r2SCAN meta-GGA run on In1 O24 P6 Sb3 (space group Pc) finished: mean atoms-in-molecules (AIM) basin volume for In = 11.2 Å3, mean atoms-in-molecules (AIM) basin volume for Sb = 8.4 Å3, mean atoms-in-molecules (AIM) basin volume for P = 2.7 Å3, mean atoms-in-molecules (AIM) basin volume for O = 15.8 Å3
r2SCAN meta-GGA run on CaIrPN (space group P4/nmm) finished: Re(ε) at 633 nm = 6.9, ε″(633 nm) = 4.5